Computed values

Q: What does PBE0-D3(BJ)//ωB97X-D3(BJ) give for electron-impact dissociative attachment of GeH$_{2}$(OH) gas forming GeH(OH) and H⁻ (remark: not checked against measurements)?
A: The reaction threshold energy from thermochemistry at 0 K is 1.23 eV.